According to DFT (PBE), NbV2In in Ama2 ((001) plane strained biaxially by +1.5%) has an atomic volume of 17 Å³/atom. At the PET-OMAD-S (machine-learned potential) level, InGa4N3As2 in R3m (remark: without LO-TO splitting) shows an ω_max(Γ) of 621 1/cm.